DFT results

Task: estimate the DFT-r2SCAN result for Ta2TiW5 (Pmm2).
Answer: E_f 0.08 eV/atom

Task: estimate the optB86b-vdW result for La2PtPdP2 (P-6m2).
Answer: E_f -1.38 eV/atom

Q: What does SCAN+rVV10 give for La2NiCu (Amm2)?
A: The E_f is -0.24 eV/atom.

Q: What does r²SCAN+rVV10 give for PdAg4Sn (C2/m, #12)?
A: The E_f is -0.09 eV/atom.

Task: estimate the vdW-DF2 result for Au2ZnSiS4 (Pmn2_1, #31).
Answer: E_f -0.45 eV/atom

Q: What does DFT-r2SCAN give for Fe6Sn3SiGe2 (Immm, #71)?
A: The E_f is 0.50 eV/atom.

Q: What does DFT (LDA) give for BaCuSn (P63/mmc)?
A: The E_f is -0.39 eV/atom.

Q: What does PET-OMat-S (machine-learned potential) give for Na2YBiTe4 (P2/m)?
A: The E_f is -0.94 eV/atom.

Q: What does DFT-HSE06 give for BiGaS3 (P2_1/m, #11) (remark: doubtful: it includes the strain energy of another functional's geometry)?
A: The E_f is -0.55 eV/atom.

Q: What does MS1 give for Hf2ZrS2Se4 (P3m1, #156) (remark: doubtful: it includes the strain energy of another functional's geometry)?
A: The E_f is -1.46 eV/atom.

Task: estimate the DFT-PBEsol result for Ca3MgO (Pm-3m, #221).
Answer: E_f -1.18 eV/atom

Q: What does PET-OMAD-S (machine-learned potential) give for Mo4IrRh3 (I4/mmm)?
A: The E_f is -0.22 eV/atom.

Q: What does DFT-r2SCAN give for IrNi2ZnB (P4/mmm, #123)?
A: The E_f is -0.17 eV/atom.

Task: estimate the DFT-HSE06 result for YTiGe (P4/nmm).
Answer: E_f -0.79 eV/atom

Q: What does r²SCAN+rVV10 give for NbMoSe3Te (P3m1, #156)?
A: The E_f is -0.72 eV/atom.

Task: estimate the DFT-r2SCAN result for GeSn2Si (Cm).
Answer: E_f 0.20 eV/atom

Task: estimate the DFT-r2SCAN result for Sc6Bi4SeS (C2/m, #12).
Answer: E_f -1.17 eV/atom

Task: estimate the DFT-PBEsol result for TiRu2NiAl2 (Cmmm).
Answer: E_f -0.73 eV/atom

Task: estimate the DFT (LDA) result for AlInWO6 (P312, #149).
Answer: E_f -2.54 eV/atom

Q: What does PET-OMat-S (machine-learned potential) give for WCuNi2 (I-4m2, #119)?
A: The E_f is 0.13 eV/atom.

Q: What does r²SCAN+rVV10 give for Ti2PtS3Se3 (P3m1, #156) (remark: doubtful: it includes the strain energy of another functional's geometry)?
A: The E_f is -1.11 eV/atom.

Task: estimate the DFT (LDA) result for CsHgInCl6 (P312, #149) (remark: doubtful: it includes the strain energy of another functional's geometry).
Answer: E_f -1.32 eV/atom

Experimentally, Nb2C (phase not stated) has a formation enthalpy of -45.4 kcal/mol, or -0.656 eV/atom (298 K).
Task: estimate the DFT-r2SCAN result for β-Nb2C.
Answer: E_f -0.61 eV/atom

Task: estimate the DFT-r2SCAN result for RbPbIrH6 (P3m1, #156).
Answer: E_f -0.21 eV/atom